Cu_3 on TiN(111):O, with O in all sites of the next N layer, unreacted with the surface
functional: DFT-PBEsol
remark: the same calculation in r2SCAN+rVV10 missed its lab check; an idealized termination
energy of the heaped or upright form less the flat-lying form: -0.19 eV